Calculations on the gas-phase reaction As(NMe2)3 → AsH(NMe2)2 + MeN=CH2 with CCSD(T)//PBE0-D3(BJ) (remark: not checked against measurements) yield an enthalpy change of the reaction at 298 K of 98.4 kJ mol⁻¹.
With PBEsol on HSE06 geometries, we obtain for a substitutional Al impurity complexed with a substitutional Al impurity in silicon (Si) (charge -1, spin 1/2, about D3d symmetry, nucleus: Si with 4 Si at 2.36 Å, 4.37 Å from the atom with the most spin, mean of 6 alike) (remark: the isotropic part lacks core polarization) an isotropic ²⁹Si hyperfine parameter A_iso of 1.21 MHz and an anisotropic ²⁹Si hyperfine constant b (A∥ = a + 2b) of -0.26 MHz.
With DD-PBE0 on r2SCAN geometries, we obtain for an interstitial Ru solute atom in hydrogenated amorphous silicon carbonitride SiCN:H (39% H) (mean over cells' lowest sites) (remark: not checked against measurements; the glass is a bond-switching model) a transition level ε(+/2+) measured from the VBM of 1.74 eV, a transition level ε(0/+) measured from the VBM of 2.28 eV and a transition level ε(-/0) measured from the VBM of 3.82 eV.
Calculations on the reaction BuCCH → C6H9* + H* (by C-H scission, on the surface's metal atoms; BuCCH = 1-hexyne) on TiN(100) (clean surface) (1.16 nm² cell, gas at 10 Pa) with transition-state theory on r2SCAN+rVV10 (remark: this method missed its lab check on sticking probabilities) yield a k_B T² d ln k/dT for the reaction from the adsorbed state at 250 °C of 1.10 eV, a log₁₀ of the Arrhenius prefactor for the surface reaction starting from the adsorbed state, in s⁻¹, at 250 °C of 14.1, a base-10 logarithm of the unimolecular rate constant from the adsorbed state in s⁻¹ at 250 °C of 3.5, a log10 of the rate constant of the reverse reaction in s⁻¹ at 250 °C of 6.9 and a base-10 logarithm of the reactive sticking coefficient, 250 °C of -4.4.
With harmonic transition-state theory on RPBE//rev-vdW-DF2, we obtain for the reaction AlBrI2* → AlBrI* + I* on Al-terminated Al3Ta(110) a log10(k_f/s⁻¹) at 200 °C of 9.6, a log10(k_f/s⁻¹) at 300 °C of 10.1, a log10(k_f/s⁻¹) at 400 °C of 10.4, a log10 of the reverse rate coefficient in s⁻¹ per surface site at 300 °C, for unit coverages of the reacting species of 11.1 and a reactive sticking coefficient at 300 °C (log10) of 0.0.
With PBE0-D3(BJ), we obtain for the gas-phase reaction ZrCl3Br → ZrCl3 + Br a Zr-Br bond distance to the departing ligand in the reactant complex of 2.466 Å, a total Wiberg-Mayer bond order to the dissociating ligand of 1.10, a k_rel (relaxed force constant) of the bond undergoing dissociation of 212 N/m, a total Bader charge of the departing ligand in the reactant complex of -0.55 e and a non-ZPE-corrected dissociation energy to fragments in their unrelaxed geometries of 447 kJ mol⁻¹.
Calculations on the gas-phase DI channel e⁻ + TiOBr2 → 2e⁻ + TiOBr⁺ + Br with B2GP-PLYP-D3(BJ)//ωB97X-D3(BJ) (remark: not checked against measurements) yield a 0 K thermochemical threshold energy of 11.81 eV.
With ωB97M-V//ωB97X-D3(BJ), we obtain for the gas-phase dissociation Se(SiH3)Cl⁺ → Se(SiH3)⁺ + Cl (remark: not checked against measurements) a dissociation energy (T = 0 K) of 2.69 eV.
Calculations on SiH2I2 adsorbed on dehydrated a-SiO2 with strained, exposed Si sites and a free OH density of 1.4 nm⁻² (coverage 0.69 per nm², intact) with RPBE-D3//r2SCAN+rVV10 (remark: the same calculation in r2SCAN+rVV10 missed its lab check; one small patch, and a learned potential made the glass; the surface is metastable, as it has a lower form; at best metastable, as a reacted form is lower in r2SCAN+rVV10) yield an E_ads (negative for stable adsorption) of -0.63 eV.
Calculations on the gas-phase reaction AlMeCl2(PMe3) → AlMeCl2 + PMe3 with a collision-limit estimate on CCSD(T)//PBE0-D3(BJ) (remark: not checked against measurements) yield a log10 of an upper bound on the high-pressure rate constant in s⁻¹ at 200 °C of 4.8, a log10 of an upper bound on the high-pressure rate constant in s⁻¹ at 300 °C of 7.2 and a log10 of an upper bound on the high-pressure rate constant in s⁻¹ at 400 °C of 8.8.
Calculations on Al replacing Hf in the TaN(001) / a-HfO2 / TaN(001) stack with 4.8 O atoms per nm² in excess (9.7 Å from the electrode's outer plane at interface 1, in the amorphous HfO2, at a site bonded to 7 O, 8.0×10¹³ per cm²) with LAK (remark: one site in one model) yield a charge state of the defect when the electrode sets the Fermi level of -1 e, a defect-induced gain in Bader electrons of the electrode of -0.48 and a Bader charge on Al of 2.60 e.
With B3LYP-D4/C-PCM with 12 explicit outer waters, we obtain for aqueous [Ga(C2H7NO)(C2H8NO)(OH)(H2O)2]³⁺ (octahedral, singlet, ligand bound by 2 alcohol OH and 1 amine N, protonated at amine N and coordinated alcohol O ×2; ligand, in any protonation state: ethanolamine) a mean bond length from Ga to the ligand's alcohol OH of 2.069 Å, a mean length of the Ga–N bonds to the ligand's amine donors of 2.054 Å, an average Ga–OH bond length of 1.903 Å, an average Ga–OH₂ bond length of 2.009 Å, a number of hydrogen bonds donated to outer-sphere water molecules of 9 and a no. of H-bonds accepted from outer H₂O of 1.
With PBEsol + Boltzmann transport with a constant mean free path, we obtain for LaRuSi (P4/nmm, no. 129) (r2SCAN structure) (remark: not checked against measurements) a [ρ(B) − ρ(0)]/ρ(0) (orbital, B ⊥ J, mean of three axes, Bλ = 100 T nm) of 0.62 %, a [ρ(B) − ρ(0)]/ρ(0) (orbital, B ⊥ J, mean of three axes, Bλ = 1000 T nm) of 25 %, a longitudinal orbital magnetoresistance Δρ/ρ at Bℓ = 100 T nm, averaged over three axes of 0.40 % and a longitudinal orbital magnetoresistance Δρ/ρ at Bℓ = 1000 T nm, averaged over three axes of 13 %.
With r2SCAN+rVV10, we obtain for a surface Ru atom (bonded to H, 6 Al and 4 Ru, and to Si of the adsorbate; 0.2 Å above the adsorbate-free surface's top heavy atom) beside reacted SiH(NMe2)3 (split into C6H18N3Si (on Ru) and H (on Ru)) on pristine RuAl (110) facet (coverage 1.00 per nm²) (remark: other products may be lower) a Ru–H bond length of 1.75 Å, a shortest Ru–Al bond length of 2.57 Å, a distance from Ru to its farthest bonded Al neighbor of 2.71 Å, a min. Ru-Ru bond distance of 2.95 Å, a longest Ru–Ru bond of 3.08 Å and a Ru–Si(ads) bond length of 2.35 Å.
Calculations on an unsupported (111) film with a thickness of 1.78 nm, made of iridium (Ir) (Fm-3m, no. 225) (8 atomic layers, with 7.8 O atoms/nm² adsorbed in an ordered layer on the top face) with RPBE on rescaled r2SCAN geometries (remark: not checked against measurements) yield an E_ads per O atom (vs. ½ O2, negative = exothermic, ZPE excluded) of -1.30 eV.
With DFT-HSE06, we obtain for a substitutional nitrogen impurity (N_O) in low-density (4.75 g cm⁻³) amorphous InGaZnO4 (mean over sites) (remark: a learned potential made the glass; not checked against measurements, and a related check on crystals missed) a transition level ε(-/+) measured from the VBM of 1.64 eV.
With DD-RSH-CAM, we obtain for Ni on Li's site in ferroelectric LiNbO3 (R3c) (remark: a further charge may be stable; this method missed its lab check) a max. stable charge state q of 3 e and a lowest stable net charge of -1 e.
Calculations on polar orthorhombic (Pca21) HfO2 with Sr on 3.12% of the cation sites and compensating vacancies on 1.56% of the O sites ((111) film at -1% biaxial strain, one quasi-random Hf31SrO63 cell) with HSE06 on r2SCAN+rVV10 geometries (remark: not checked against measurements) yield a computed band gap (counting any defect levels) of 5.30 eV.
With LDA on r2SCAN+rVV10 geometries, we obtain for a free-standing (111) slab of monoclinic (P21/c) ZrO2 with 5 cation layers (with 3 HCl taken up on each face per 49 Å² cell) (remark: not checked against measurements; sensitive to the arrangement of H) an abs. face-to-face vacuum-level offset of 0.00 eV.
With PBEsol + Landauer transport, we obtain for the face-centred cubic Cu(111) / H / face-centred cubic Cu(111) stack with H at 3 × 10¹⁴ cm⁻² (listed from the bottom up, close-packed rows parallel, the two leads aligned) (remark: the same calculation in r2SCAN missed its lab check on sharp joins of pure metals; an idealized interface) an AR of 0.0709 fΩ m², an average probability of electron reflection of 7.33 % and a G/A (Landauer) of 1.033 ×10¹⁵ S/m².
With DFT (LDA), we obtain for Ca-alloyed SrTiO3 perovskite with 2 Ca on the Sr sublattice per 8 formula units (one quasi-random cell, stress-free) (remark: not checked against measurements; the perovskite cell's tilts and polarity may come from its cation order) an energy with respect to 0.75 SrTiO3 + 0.25 CaTiO3 in their perovskite phases of 55.1 meV per formula unit.
With ωB97M-V/C-PCM//B3LYP-D4, we obtain for the aqueous oxidation of the Ge-Ge bond of GeH2(GeH3)-GeH3 (a cluster model of germanium) by H2O2 with HCl (3 further explicit waters, etchant at 1 mol/L, its parts already together, one-step oxidation) (remark: this method missed its lab check; probably too high, as this functional overestimates saddles with a long O-O bond) a Gibbs energy of the transition state relative to the separated reactants (2 Ge-O bonds form, Ge-Ge breaks, O-O breaks and H transfer, 25 °C) of 161.4 kJ/mol.
With DFT-HSE06, we obtain for Bi on Zr's site in ZrSiO4 (I41/amd) (remark: a charge may not be stable; this method missed its lab check on levels) a photoluminescence linewidth at 300 K for recombination of a conduction-band electron with the defect in charge state 0 of 0.70 eV.
With r2SCAN+rVV10 on rescaled rev-vdW-DF2 geometries, we obtain for substitutional F at the Si site 3.3 Å below the Ni/Si-terminated NiSi(010) surface (axes b < a < c) (remark: the same calculation in rev-vdW-DF2 missed its lab check on pure metals; run without spin, though it may be magnetic) a substitutional formation energy E_f (μ_F from gaseous HF minus 1/2 H2, μ_Si from bulk solid Si) of 2.65 eV and a segregation energy relative to the equivalent site 5.0 Å below the surface (negative if this site is favored) of -0.03 eV.
Calculations on ThCr2Si2-type BaRu2As2 (r2SCAN structure) with DFT-HSE06 yield a specific Sharvin conductance, (001) plane of 0.199 ×10¹⁵ S/m², a specific Sharvin conductance, (100) plane of 0.253 ×10¹⁵ S/m², a specific Sharvin conductance, (110) plane of 0.244 ×10¹⁵ S/m², a specific Sharvin conductance, (101) plane of 0.256 ×10¹⁵ S/m² and a specific Sharvin conductance, (111) plane of 0.245 ×10¹⁵ S/m².
With CCSD(T)//ωB97X-D3(BJ), we obtain for the gas-phase dissociative electron attachment e⁻ + BMeF2 → BF2 + CH3⁻ (remark: not checked against measurements) a 0 K thermochemical threshold energy of 4.61 eV.
Calculations on the reactant complex of the gas-phase protolysis SiHCl3 + (CH3)2NNH2 → SiHCl2NHN(CH3)2 + HCl (singlet) with PW6B95-D3(BJ)//ωB97X-D3(BJ) (remark: not checked against measurements) yield a H_rel (298 K, separated reactants as zero) of -25.7 kJ mol⁻¹.
With r2SCAN+rVV10//rev-vdW-DF2, we obtain for CCN(ads) → CN(ads) + C(ads) on Rh(111) (remark: the same calculation in rev-vdW-DF2 missed its lab check; the slab's lower magnetic state isn't used) an activation energy from the adsorbed reactant of 1.07 eV.
With DFT-r2SCAN, we obtain for Ag substituting for Sc at the Σ5 (210)[001] symmetric tilt grain boundary in L1_2-Al3Sc (one solute atom per 1.12 nm²) (remark: not checked against measurements; the solute relaxes over 1 Å off that site) a solute segregation energy to the energetically preferred site from a substitutional site in bulk Al3Sc (negative if bound) of -1.06 eV.
Calculations on the etch step (*N)2(*NH)Si(CH3) + HF(g) → (*N)2SiF(CH3)···*NH2 (HF adding across the Si-N back bond (to *NH)) on β-Si3N4(0001) with 6.0 NH2 and 6.0 NH per nm² (1.50 nm² cell) with rev-vdW-DF2//r2SCAN+rVV10 (remark: not checked against measurements) yield an adsorption energy ΔE_ads of the unreacted species (more negative = more strongly bound) of -0.73 eV, an E_rxn (product minus isolated reactants) of 0.50 eV and a net energy change from non-interacting reactants to product at the preferred site among those tested of 0.42 eV.
Calculations on an O atom (of a hydroxyl; neighbours Zn at 2.02 Å (which has 4 O), In at 2.25 Å (5 O), In at 2.40 Å (5 O); H at 0.992 Å; 0.99 Å from the defect) at interstitial H (charge +1; as a hydroxyl; nearest metals Zn at 2.5 Å, In at 2.6 Å, Ga at 2.6 Å, In at 2.7 Å and In at 3.0 Å) in amorphous oxide with a metal composition of In:Ga:Zn = 4:1:1 with DFT-r2SCAN (remark: not checked against measurements; a learned potential made the glass; without the cell's charged background, about 0.2 eV higher per unit of positive charge; with the core hole its sign may differ) yield a ΔE_B(O 1s, initial state) with respect to the pristine-film O average of 0.88 eV and a ΔE_B(O 1s, initial state) with respect to the same site in the defect-free cell of 0.85 eV.
Calculations on the surface step Ru(CH2CHCH2)* + O* → Ru* + CH2CHCH2O* on the Ru(0001) surface with harmonic transition-state theory on rev-vdW-DF2 (remark: this method missed its lab check on barriers; the saddle is only one stage's, and another may be higher; DFT didn't follow the whole path) yield a 200 °C forward rate constant per site at unit coverages, log10(k/s⁻¹) of -10.2, a 300 °C forward rate constant per site at unit coverages, log10(k/s⁻¹) of -6.2, a 400 °C forward rate constant per site at unit coverages, log10(k/s⁻¹) of -3.5 and a log10 of the reverse rate coefficient in s⁻¹ per surface site at 300 °C, for unit coverages of the reacting species of 2.8.